{"compound": "CaPd6In6", "space_group": "Immm", "method": "DFT (LDA)", "remark": "doubtful: it includes the strain energy of another functional's geometry", "E_form [eV per atom]": -0.57}
{"compound": "Co3Cu2", "space_group": "Cm", "method": "hybrid DFT (HSE06)", "remark": "doubtful: the cells may be in different spin or electronic states, so their differences needn't come from the stated change", "N(E) within ~0.4 eV of E_F [states/eV per atom]": 0.295, "spin polarization ratio near the Fermi energy [%]": -31.98, "max. atomic spin moment m_s [μB]": 2.110}